Simulation summary

adsorbed layer of C atoms on Si-terminated Mo3Si(110), supercell area of 1.35 nm² | rev-vdW-DF2 (remark: the surface itself rearranges; lies above a mixture of thinner and denser layers in rev-vdW-DF2) | work function at a coverage of 5.9 per nm² 4.91 eV | average net Bader charge on each adsorbate at 5.9 nm^-2 -1.66 e | work function at a coverage of 11.8 per nm² 4.80 eV | average net Bader charge on each adsorbate at 11.8 nm^-2 -1.71 e
an adlayer of atomic I on Ni/Si-terminated NiSi(111), 1.16 nm² cell | rev-vdW-DF2 | work function at a coverage of 6.0 per nm² 4.83 eV | average net Bader charge on each adsorbate at 6.0 nm^-2 -0.33 e | work function at a coverage of 6.9 per nm² 4.84 eV | average net Bader charge on each adsorbate at 6.9 nm^-2 -0.31 e | work function at a coverage of 7.8 per nm² 5.00 eV | average net Bader charge on each adsorbate at 7.8 nm^-2 -0.29 e
Cu [Fm-3m], free-standing 0.25 nm thick (110) film, 2 atomic layers | PBEsol on rescaled r2SCAN geometries (remark: this method missed its lab check on elements' work functions) | WF 4.44 eV
bare Ru(0001), inhibitor layer of HCOOH (bound by HCOOH → CHO2* + ½ H2), 1.57 nm² cell, 0.6 molecules per nm² | r2SCAN+rVV10 | E_vac − E_F 4.92 eV
adsorption layer of SiH3 on the (021) facet of TiSi2 (C49 phase, silicon termination, cell edges a < c < b), supercell area of 1.36 nm² | rev-vdW-DF2 (remark: the surface itself rearranges; at best metastable in rev-vdW-DF2) | work function at a coverage of 11.1 per nm² 4.82 eV | average net Bader charge on each adsorbate at 11.1 nm^-2 -0.11 e
NH2 on Ni(111), supercell area of 0.85 nm² | rev-vdW-DF2 | work function at a coverage of 4.7 per nm² 3.52 eV | average net Bader charge on each adsorbate at 4.7 nm^-2 -0.37 e | work function at a coverage of 7.1 per nm² 3.23 eV | average net Bader charge on each adsorbate at 7.1 nm^-2 -0.41 e | work function at a coverage of 8.3 per nm² 3.19 eV | average net Bader charge on each adsorbate at 8.3 nm^-2 -0.42 e
WSi2 (tungsten disilicide) [I4/mmm], free-standing 1.36 nm thick (110) film, thickness of 6 atomic planes | DFT (r2SCAN) (remark: this method missed its lab check on elements' work functions) | WF 4.24 eV
pseudomorphic Co/TaC(100) with a clean substrate surface, θ = 3 ML | r2SCAN+rVV10 | work function (WF) 4.32 eV | shortest interfacial bond length to substrate C 1.90 angstrom | mean Bader charge per first-layer atom 0.01 e | absolute value of the Hirshfeld-projected spin moment per atom, top layer 2.08 μ_B | top-layer d-band center, ε_d − E_F -1.80 eV
an adlayer of CO on Al-terminated Al3Ti(110), 1.4 nm² cell | rev-vdW-DF2 | work function at a coverage of 0.7 per nm² 4.47 eV | average net Bader charge on each adsorbate at 0.7 nm^-2 -0.76 e | work function at a coverage of 2.1 per nm² 4.76 eV | average net Bader charge on each adsorbate at 2.1 nm^-2 -0.75 e | work function at a coverage of 4.3 per nm² 5.19 eV | average net Bader charge on each adsorbate at 4.3 nm^-2 -0.75 e
TiN(100) (clean surface), inhibitor layer of pivalic acid (bound by tBuCOOH → C5H9O2* + ½ H2), surface cell area 1.78 nm², 0.6 molecules nm⁻² | r2SCAN+rVV10 (remark: its electronic state is in doubt) | E_vac − E_F 2.88 eV
CO adlayer on the Si-terminated TiSi(210) surface (b < c < a), supercell area of 0.97 nm² | rev-vdW-DF2 | work function at a coverage of 1.0 per nm² 4.84 eV | average net Bader charge on each adsorbate at 1.0 nm^-2 -0.98 e | work function at a coverage of 2.1 per nm² 5.07 eV | average net Bader charge on each adsorbate at 2.1 nm^-2 -0.96 e | work function at a coverage of 4.1 per nm² 5.43 eV | average net Bader charge on each adsorbate at 4.1 nm^-2 -0.46 e
Cl-covered Mo(110) at a coverage of 7.2 Cl atoms/nm², starting from the clean surface, 0.84 nm² supercell | r2SCAN+rVV10 (remark: this method missed its lab check on level shifts) | φ 4.56 eV | ΔΦ relative to the unmodified surface -0.10 eV
CH2CHCH2 on Pt(111), supercell area of 1.29 nm² | rev-vdW-DF2 (remark: a forced packing, past saturation) | work function at a coverage of 7.0 per nm² 4.23 eV | average net Bader charge on each adsorbate at 7.0 nm^-2 -0.06 e
OH on Co(0001), supercell area of 0.85 nm² | rev-vdW-DF2 | work function at a coverage of 1.2 per nm² 4.67 eV | average net Bader charge on each adsorbate at 1.2 nm^-2 -0.57 e | work function at a coverage of 4.7 per nm² 3.30 eV | average net Bader charge on each adsorbate at 4.7 nm^-2 -0.60 e | work function at a coverage of 7.1 per nm² 3.27 eV | average net Bader charge on each adsorbate at 7.1 nm^-2 -0.59 e
pseudomorphic Fe on Au(110), 2 monolayers | r2SCAN+rVV10 (remark: two layers have merged into one denser, buckled layer) | work function (WF) 4.49 eV | shortest interfacial bond length to substrate Au 2.63 angstrom | mean Bader charge per first-layer atom 0.24 e | absolute value of the Hirshfeld-projected spin moment per atom, top layer 3.13 μ_B | top-layer d-band center, ε_d − E_F -1.43 eV
an adlayer of Cp on Al-terminated θ-CuAl2(001), 1.83 nm² cell | rev-vdW-DF2 (remark: the surface itself rearranges) | work function at a coverage of 4.4 per nm² 4.20 eV | average net Bader charge on each adsorbate at 4.4 nm^-2 -1.01 e | work function at a coverage of 4.9 per nm² 4.39 eV | average net Bader charge on each adsorbate at 4.9 nm^-2 -1.03 e | work function at a coverage of 5.5 per nm² 4.00 eV | average net Bader charge on each adsorbate at 5.5 nm^-2 -0.75 e
NH-covered Si-terminated tetragonal MoSi2(112), supercell area of 1.24 nm² | rev-vdW-DF2 | work function at a coverage of 0.8 per nm² 4.32 eV | average net Bader charge on each adsorbate at 0.8 nm^-2 -1.42 e | work function at a coverage of 2.4 per nm² 3.82 eV | average net Bader charge on each adsorbate at 2.4 nm^-2 -1.43 e | work function at a coverage of 4.8 per nm² 3.65 eV | average net Bader charge on each adsorbate at 4.8 nm^-2 -1.48 e
an adlayer of SiH on Si-terminated NiSi2(111), 1.15 nm² cell | rev-vdW-DF2 (remark: the surface itself rearranges; at best metastable in rev-vdW-DF2) | work function at a coverage of 12.2 per nm² 4.20 eV | average net Bader charge on each adsorbate at 12.2 nm^-2 0.06 e
an adlayer of SiCl on Si-terminated MnP-type RhSi(011) (axes b < a < c), 1.58 nm² cell | rev-vdW-DF2 | work function at a coverage of 12.6 per nm² 5.71 eV | average net Bader charge on each adsorbate at 12.6 nm^-2 0.19 e
S-covered Al(110) at a coverage of 17.8 S atoms/nm², starting from the clean surface, 0.90 nm² supercell | rev-vdW-DF2//r2SCAN+rVV10 (remark: a rebuilt layer, which a real surface needn't reach; r2SCAN+rVV10 missed its lab check on level shifts) | φ 4.75 eV | ΔΦ relative to the unmodified surface 0.49 eV
an adlayer of NO on Rh(111), 1.01 nm² cell | rev-vdW-DF2 | work function at a coverage of 7.9 per nm² 6.42 eV | average net Bader charge on each adsorbate at 7.9 nm^-2 -0.40 e | work function at a coverage of 9.9 per nm² 6.42 eV | average net Bader charge on each adsorbate at 9.9 nm^-2 -0.38 e | work function at a coverage of 11.9 per nm² 5.91 eV | average net Bader charge on each adsorbate at 11.9 nm^-2 -0.34 e
an adlayer of CH3CH(CH2)CH3 on Al-terminated RuAl(100), 1.07 nm² cell | rev-vdW-DF2 | work function at a coverage of 3.7 per nm² 4.02 eV | average net Bader charge on each adsorbate at 3.7 nm^-2 -0.78 e | work function at a coverage of 4.7 per nm² 4.29 eV | average net Bader charge on each adsorbate at 4.7 nm^-2 -0.76 e | work function at a coverage of 5.6 per nm² 4.22 eV | average net Bader charge on each adsorbate at 5.6 nm^-2 -0.75 e
pseudomorphic Ta on Ti(0001), 3 monolayers | r2SCAN+rVV10 (remark: the slab's magnetism may be an artefact) | work function (WF) 5.03 eV | shortest interfacial bond length to substrate Ti 2.93 angstrom | absolute value of the Hirshfeld-projected spin moment per atom, top layer 0.00 μ_B | top-layer d-band center, ε_d − E_F 1.20 eV
CH3O on Ir(111), supercell area of 1.03 nm² | rev-vdW-DF2 | work function at a coverage of 5.8 per nm² 4.48 eV | average net Bader charge on each adsorbate at 5.8 nm^-2 -0.39 e | work function at a coverage of 6.8 per nm² 4.26 eV | average net Bader charge on each adsorbate at 6.8 nm^-2 -0.40 e | work function at a coverage of 7.8 per nm² 4.09 eV | average net Bader charge on each adsorbate at 7.8 nm^-2 -0.42 e
one Ca atom on free-standing monolayer 1H-TaS2 with one S vacancy in the upper face, where it lands from above, in a periodic sheet of 47 atoms | rev-vdW-DF2 | work function on the side with the atom 4.57 eV
RhAl (rhodium aluminide) [Pm-3m], free-standing 0.63 nm thick (110) film, 3 atomic planes, ordered array of 8 Cl adatoms per nm² on the upper surface | PBEsol on rescaled r2SCAN geometries (remark: this method missed its lab check on elements' work functions) | WF (avg. of top and bottom faces) 4.98 eV
CoSi2 (cobalt disilicide) [Fm-3m], free-standing 1.13 nm thick (110) film, 6 atomic planes, ordered array of 5 F adatoms per nm² on the upper surface | RPBE on rescaled r2SCAN geometries (remark: this method missed its lab check on elements' work functions) | WF (avg. of top and bottom faces) 5.08 eV
adlayer of Cp on N-terminated ε-TaN(10-11), supercell area of 1.96 nm² | rev-vdW-DF2 | work function at a coverage of 2.0 per nm² 3.39 eV | average net Bader charge on each adsorbate at 2.0 nm^-2 -0.76 e | work function at a coverage of 2.6 per nm² 3.28 eV | average net Bader charge on each adsorbate at 2.6 nm^-2 -0.61 e | work function at a coverage of 3.1 per nm² 3.16 eV | average net Bader charge on each adsorbate at 3.1 nm^-2 -0.52 e
pseudomorphic Re on bare cubic TaN(100), 1 monolayer | r2SCAN+rVV10 (remark: depends on the slab's thickness, as the crystal is unstable; includes a change of the substrate itself; a soft, vacancy-free slab, unlike the real crystal; the slab's layers can slide, which moves energies by 0.2 eV) | work function (WF) 4.49 eV | shortest interfacial bond length to substrate N 2.05 angstrom | mean Bader charge per first-layer atom -0.16 e | absolute value of the Hirshfeld-projected spin moment per atom, top layer 0.00 μ_B | top-layer d-band center, ε_d − E_F -0.48 eV
Fe(110) substrate with a pseudomorphic Cu coating, overlayer coverage Θ = 1 monolayer | r2SCAN+rVV10 | work function (WF) 4.53 eV | shortest interfacial bond length to substrate Fe 2.47 angstrom | mean Bader charge per first-layer atom -0.14 e | absolute value of the Hirshfeld-projected spin moment per atom, top layer 0.13 μ_B | top-layer d-band center, ε_d − E_F -2.82 eV
Ag(100) substrate with a pseudomorphic Co coating, θ = 2 ML | r2SCAN+rVV10 | work function (WF) 4.02 eV | shortest interfacial bond length to substrate Ag 2.75 angstrom | mean Bader charge per first-layer atom 0.04 e | absolute value of the Hirshfeld-projected spin moment per atom, top layer 2.10 μ_B | top-layer d-band center, ε_d − E_F -1.94 eV
δ-Ni2Si(100) (axes b < a < c), Ni-terminated, with an atomic P adlayer, supercell area of 1.05 nm² | rev-vdW-DF2 (remark: the surface itself rearranges) | work function at a coverage of 11.5 per nm² 5.13 eV | average net Bader charge on each adsorbate at 11.5 nm^-2 -0.15 e